{"compound": "AuAg4Zn4", "space_group": "I4/mmm", "method": "DFT (r2SCAN)", "D(E) averaged from about 0.2 eV below to about 0.2 eV above EF [states/eV per atom]": 0.265}
{"compound": "Ti5Co (10-10) surface", "space_group": "P6_3/mmc", "system": "14.1 Å thick layer", "method": "BEEF-vdW", "D(E) averaged from about 0.2 eV below to about 0.2 eV above EF [states/eV per atom]": 1.242}
{"compound": "PdCuZnAl", "system": "(110) film, about 11 Å thick, with Sn for the outermost Al", "method": "DFT (LDA)", "D(E) averaged from about 0.2 eV below to about 0.2 eV above EF [states/eV per atom]": 0.298}
{"compound": "Ag2CuInSe4 (100) surface", "space_group": "I-42m", "system": "14.2 Å thick layer", "method": "r²SCAN+SOC", "D(E) averaged from about 0.2 eV below to about 0.2 eV above EF [states/eV per atom]": 0.489}
{"compound": "VW2 (001) surface", "space_group": "I4/mmm", "system": "9.2 Å thick layer", "method": "DFT (LDA)", "D(E) averaged from about 0.2 eV below to about 0.2 eV above EF [states/eV per atom]": 1.533}
{"compound": "CoCu2Al2 (110) surface", "space_group": "I4mm", "system": "8.4 Å thick layer", "method": "hybrid DFT (HSE06)", "D(E) averaged from about 0.2 eV below to about 0.2 eV above EF [states/eV per atom]": 0.237, "spin polarisation in the vicinity of the Fermi level [%]": 6.83, "largest local magnetic moment (spin contribution) [μ_B]": 1.876}
{"compound": "dihafnium nitride (Hf2N)", "space_group": "Pnnm", "system": "(010) facet, 8.2 Å thick layer", "method": "hybrid DFT (HSE06)", "D(E) averaged from about 0.2 eV below to about 0.2 eV above EF [states/eV per atom]": 0.626}
{"compound": "VPt3Zn2", "system": "(110)-cut slab, film thickness ca. 8 Å, Miller indices {110} referred to the underlying tetragonal lattice", "method": "DFT (PBEsol)", "D(E) averaged from about 0.2 eV below to about 0.2 eV above EF [states/eV per atom]": 0.770}
{"compound": "ScAlGe (010) surface", "space_group": "Cmcm", "system": "4.9 Å thick layer", "method": "MVS", "D(E) averaged from about 0.2 eV below to about 0.2 eV above EF [states/eV per atom]": 0.264}
{"compound": "TiAl2 (010) surface", "space_group": "Pmmn", "system": "9.4 Å thick layer", "method": "SG4", "D(E) averaged from about 0.2 eV below to about 0.2 eV above EF [states/eV per atom]": 0.824}
{"compound": "MgLaCuGa2 (100) surface", "space_group": "I-4m2", "system": "6.4 Å thick layer", "method": "SG4", "D(E) averaged from about 0.2 eV below to about 0.2 eV above EF [states/eV per atom]": 0.722}
{"compound": "PdHg", "space_group": "P213", "system": "(001) surface, 5.2 Å film", "method": "r²SCAN+D3(BJ)-ATM+SOC", "remark": "doubtful", "D(E) averaged from about 0.2 eV below to about 0.2 eV above EF [states/eV per atom]": 0.360}